Relaxed structures from a DFT study of Li on Ga's site next to Si on Ga's site in Ga2O3 (C2/m); at a 4-fold site of Ga

They can include metastable forms, forms that only their symmetry keeps from distorting, and reference structures, such as a clean host or a free molecule. Many lattices were held, and may come from another functional. Learned potentials proposed many of the starting structures, and made any amorphous part.

A supercell with the defect (30 Ga, 1 Li, 48 O and 1 Si atoms, charge +1, net moment 2 μB), relaxed in r2SCAN:
80
Lattice="-7.5171 -1.5199 5.6388 -6.1283 7.5996 -0.0022 -4.7395 -7.5996 -5.6432" pbc="T T T"
O -8.797 -3.008 -5.258
Ga -6.944 -6.102 -4.609
Ga -6.93 -3.05 -4.572
O -5.044 -6.067 -4.277
O -11.172 -1.518 -4.291
Ga -4.054 -4.547 -3.987
Ga -10.172 -3.027 -4.001
Ga -10.199 0.007 -3.997
O -7.302 -7.602 -3.435
O -7.295 -4.565 -3.437
O -7.241 -1.521 -3.271
O -9.706 -6.07 -2.219
O -9.715 -3.051 -2.235
O -3.504 -1.532 -2.219
O -9.698 0.024 -2.235
O -9.736 3.07 -2.211
Ga -6.819 -4.535 -1.673
Ga -12.956 -3.039 -1.662
Si -6.786 -1.496 -1.672
Ga -12.93 0.017 -1.67
Ga -6.871 4.54 -1.659
Li -6.852 1.398 -1.487
O -11.946 -4.557 -1.382
O -5.924 -2.904 -1.432
O -11.956 -1.518 -1.379
O -5.866 -0.213 -1.391
O -11.953 1.55 -1.335
O -5.831 3.027 -1.24
Ga -10.044 -7.605 -1.062
Ga -10.046 -4.551 -1.063
Ga -10.031 -1.509 -1.091
Ga -3.975 -0.032 -1.053
Ga -3.932 -3.017 -1.041
Ga -10.008 1.532 -1.05
O -8.043 -1.541 -0.567
O -8.152 -4.556 -0.364
O -14.279 0.006 -0.364
O -2.046 -0.006 -0.37
O -8.183 4.554 -0.353
O -14.283 -3.046 -0.315
O -8.242 1.532 -0.267
O -10.176 -3.022 0.335
O -10.215 -0.066 0.339
O -4.086 1.503 0.343
O -10.292 3.089 0.341
O -10.21 -6.099 0.364
O -16.316 -1.516 0.398
O -4.094 -1.532 0.364
Ga -8.316 -3.044 1.041
Ga -14.435 -1.558 1.021
Ga -8.327 0.08 1.035
Ga -14.45 1.546 0.981
Ga -8.377 3.014 1.014
Ga -8.341 6.072 1.042
O -6.385 3.042 1.196
O -12.543 -4.536 1.36
O -6.428 -3.042 1.358
O -12.555 -1.526 1.381
O -6.422 0.004 1.382
O -12.575 1.489 1.46
Ga -5.416 1.513 1.641
Ga -11.516 -3.034 1.654
Ga -5.435 -1.521 1.67
Ga -11.525 -0.022 1.659
Ga -11.571 3.037 1.681
O -8.657 -1.497 2.138
O -8.673 -4.581 2.198
O -14.717 0 2.229
O -8.669 4.536 2.202
O -8.726 1.541 2.257
O -11.115 -0.02 3.446
O -11.075 6.058 3.447
O -11.105 3.027 3.456
Ga -8.24 -1.529 3.945
Ga -8.194 1.511 4.003
O -13.369 4.546 4.247
O -7.214 -0.024 4.271
Ga -11.387 1.5 4.613
Ga -11.463 4.549 4.606
O -9.538 1.519 5.302

A supercell with the defect (30 Ga, 1 Li, 48 O and 1 Si atoms, charge +1, net moment 2 μB), relaxed in HSE06:
80
Lattice="-7.5171 -1.5199 5.6388 -6.1283 7.5996 -0.0022 -4.7395 -7.5996 -5.6432" pbc="T T T"
O -8.794 -3.013 -5.254
Ga -6.938 -6.106 -4.605
Ga -6.926 -3.056 -4.57
O -5.033 -6.07 -4.279
O -11.163 -1.517 -4.296
Ga -4.055 -4.549 -3.985
Ga -10.179 -3.031 -4.008
Ga -10.196 0.004 -3.993
O -7.277 -7.602 -3.432
O -7.274 -4.568 -3.438
O -7.226 -1.527 -3.276
O -9.73 -6.069 -2.222
O -9.741 -3.048 -2.239
O -3.524 -1.535 -2.221
O -9.72 0.025 -2.23
O -9.755 3.071 -2.209
Ga -6.815 -4.537 -1.676
Ga -12.943 -3.037 -1.664
Si -6.784 -1.504 -1.675
Ga -12.921 0.018 -1.669
Ga -6.887 4.565 -1.665
Li -6.863 1.38 -1.468
O -11.948 -4.553 -1.363
O -5.928 -2.91 -1.43
O -11.961 -1.517 -1.372
O -5.868 -0.221 -1.386
O -11.957 1.552 -1.334
O -5.844 3.033 -1.255
Ga -10.044 -7.605 -1.066
Ga -10.048 -4.547 -1.072
Ga -10.032 -1.507 -1.093
Ga -3.978 -0.033 -1.057
Ga -3.934 -3.018 -1.037
Ga -10.011 1.535 -1.047
O -8.047 -1.549 -0.583
O -8.155 -4.556 -0.379
O -14.279 0.005 -0.375
O -2.048 -0.002 -0.379
O -8.185 4.557 -0.361
O -14.283 -3.051 -0.33
O -8.255 1.531 -0.257
O -10.171 -3.022 0.346
O -4.083 1.508 0.348
O -10.202 -6.103 0.378
O -16.309 -1.52 0.409
O -4.091 -1.53 0.373
O -10.215 -0.071 0.356
O -10.287 3.095 0.355
Ga -8.315 -3.037 1.043
Ga -14.427 -1.572 1.001
Ga -14.44 1.558 0.963
Ga -8.368 3.015 1.022
Ga -8.337 6.073 1.046
Ga -8.331 0.091 1.053
O -6.379 3.043 1.191
O -12.538 -4.54 1.361
O -6.426 -3.041 1.353
O -12.555 -1.531 1.381
O -6.419 0.009 1.377
O -12.573 1.489 1.453
Ga -5.424 1.52 1.637
Ga -11.522 -3.037 1.652
Ga -5.445 -1.518 1.664
Ga -11.538 -0.024 1.656
Ga -11.58 3.036 1.675
O -8.632 -1.494 2.144
O -8.65 -4.579 2.195
O -14.701 -0.005 2.226
O -8.645 4.539 2.204
O -8.704 1.547 2.271
O -11.145 -0.02 3.443
O -11.104 6.057 3.444
O -11.136 3.02 3.453
Ga -8.232 -1.52 3.952
Ga -8.178 1.516 4.011
O -7.214 -0.021 4.28
O -13.377 4.551 4.251
Ga -11.365 1.495 4.612
Ga -11.467 4.545 4.6
O -9.531 1.518 5.295

A supercell with the defect (30 Ga, 1 Li, 48 O and 1 Si atoms, charge +1, net moment 2 μB), relaxed in PBEsol:
80
Lattice="-7.5171 -1.5199 5.6388 -6.1283 7.5996 -0.0022 -4.7395 -7.5996 -5.6432" pbc="T T T"
O -8.798 -3.004 -5.249
Ga -6.945 -6.095 -4.61
Ga -6.932 -3.041 -4.567
O -5.042 -6.067 -4.276
O -11.168 -1.517 -4.284
Ga -4.051 -4.549 -3.989
Ga -10.167 -3.023 -3.99
Ga -10.192 0.01 -4.001
O -7.302 -7.6 -3.437
O -7.296 -4.563 -3.431
O -7.248 -1.519 -3.27
O -9.702 -6.069 -2.226
O -9.706 -3.053 -2.225
O -3.502 -1.53 -2.22
O -9.705 0.016 -2.232
O -9.738 3.072 -2.211
Ga -6.831 -4.535 -1.661
Ga -12.968 -3.037 -1.652
Si -6.784 -1.492 -1.665
Ga -12.933 0.019 -1.671
Li -6.843 1.427 -1.571
Ga -6.836 4.514 -1.647
O -11.954 -4.557 -1.385
O -5.923 -2.911 -1.425
O -11.958 -1.518 -1.377
O -5.861 -0.2 -1.384
O -11.949 1.551 -1.333
O -5.817 3.022 -1.24
Ga -10.044 -7.605 -1.067
Ga -10.045 -4.559 -1.055
Ga -10.032 -1.517 -1.082
Ga -3.975 -0.027 -1.056
Ga -9.996 1.532 -1.052
Ga -3.926 -3.014 -1.044
O -8.048 -1.53 -0.552
O -14.287 0.009 -0.387
O -2.045 -0.006 -0.371
O -8.175 4.554 -0.352
O -8.156 -4.565 -0.348
O -14.287 -3.034 -0.302
O -8.228 1.532 -0.273
O -10.228 -6.086 0.345
O -10.176 -3.024 0.339
O -10.214 -0.064 0.339
O -4.085 1.497 0.344
O -10.283 3.093 0.339
O -16.334 -1.524 0.374
O -4.09 -1.533 0.364
Ga -8.321 0.069 1.025
Ga -14.473 1.501 1.038
Ga -8.375 3.014 1.012
Ga -8.335 6.072 1.04
Ga -8.317 -3.066 1.057
Ga -14.454 -1.513 1.063
O -6.391 3.045 1.232
O -12.541 -1.531 1.348
O -12.542 -4.538 1.357
O -6.426 -3.042 1.357
O -6.421 0.002 1.38
O -12.551 1.502 1.413
Ga -5.417 1.51 1.637
Ga -11.519 -3.036 1.655
Ga -5.437 -1.522 1.664
Ga -11.535 -0.021 1.658
Ga -11.562 3.045 1.683
O -8.66 -1.504 2.138
O -8.681 -4.587 2.214
O -14.748 -0.004 2.196
O -8.675 4.538 2.207
O -8.73 1.535 2.251
O -11.101 -0.02 3.44
O -11.068 6.061 3.438
O -11.084 3.037 3.456
Ga -8.238 -1.535 3.944
Ga -8.205 1.51 4.002
O -13.364 4.546 4.246
O -7.221 -0.023 4.271
Ga -11.415 1.505 4.608
Ga -11.458 4.558 4.613
O -9.549 1.52 5.301

A supercell with the defect (30 Ga, 1 Li, 48 O and 1 Si atoms, charge +1, net moment 2 μB), relaxed in RPBE:
80
Lattice="-7.5171 -1.5199 5.6388 -6.1283 7.5996 -0.0022 -4.7395 -7.5996 -5.6432" pbc="T T T"
O -8.814 -3.01 -5.264
Ga -6.96 -6.096 -4.602
Ga -6.942 -3.042 -4.561
O -5.057 -6.066 -4.257
O -11.18 -1.519 -4.269
Ga -4.05 -4.548 -3.99
Ga -10.169 -3.028 -3.987
Ga -10.196 0.009 -4.002
O -7.357 -7.599 -3.425
O -7.345 -4.562 -3.425
O -7.284 -1.518 -3.254
O -9.649 -6.073 -2.226
O -9.651 -3.054 -2.233
O -3.459 -1.525 -2.224
O -9.647 0.018 -2.247
O -9.684 3.073 -2.224
Ga -6.833 -4.532 -1.664
Ga -12.98 -3.038 -1.655
Si -6.786 -1.486 -1.664
Ga -12.94 0.021 -1.668
Ga -6.847 4.506 -1.656
Li -6.843 1.418 -1.558
O -11.947 -4.559 -1.414
O -5.917 -2.9 -1.436
O -11.952 -1.52 -1.397
O -5.867 -0.188 -1.404
O -11.94 1.553 -1.343
O -5.813 2.998 -1.3
Ga -10.036 -7.606 -1.07
Ga -10.038 -4.559 -1.064
Ga -3.918 -3.013 -1.053
Ga -10.024 -1.517 -1.098
Ga -3.974 -0.025 -1.064
Ga -9.979 1.533 -1.065
O -8.031 -1.526 -0.537
O -14.273 0.009 -0.354
O -2.038 -0.007 -0.355
O -8.144 -4.564 -0.337
O -14.279 -3.034 -0.286
O -8.201 1.533 -0.281
O -8.164 4.552 -0.341
O -10.236 -6.091 0.336
O -10.187 -3.021 0.322
O -10.221 -0.057 0.316
O -4.102 1.5 0.329
O -10.293 3.086 0.32
O -16.34 -1.522 0.372
O -4.103 -1.532 0.352
Ga -8.322 0.064 1.018
Ga -14.482 1.508 1.047
Ga -8.379 3.012 1.02
Ga -8.324 -3.06 1.058
Ga -14.46 -1.516 1.082
Ga -8.349 6.072 1.051
O -6.403 3.041 1.255
O -12.548 -4.534 1.366
O -6.43 -3.043 1.372
O -12.547 -1.523 1.366
O -6.426 -0.001 1.399
O -12.565 1.502 1.459
Ga -5.413 1.511 1.646
Ga -11.513 -3.032 1.657
Ga -5.428 -1.523 1.675
Ga -11.518 -0.018 1.66
Ga -11.55 3.045 1.686
O -8.708 -1.503 2.139
O -8.738 -4.581 2.215
O -14.792 -0.001 2.237
O -8.785 1.527 2.248
O -8.732 4.537 2.212
O -11.042 -0.023 3.434
O -11.016 6.06 3.439
O -11.03 3.041 3.45
Ga -8.251 -1.54 3.94
Ga -8.211 1.504 3.989
O -13.36 4.539 4.232
O -7.216 -0.029 4.26
Ga -11.403 1.507 4.595
Ga -11.452 4.558 4.607
O -9.537 1.521 5.311
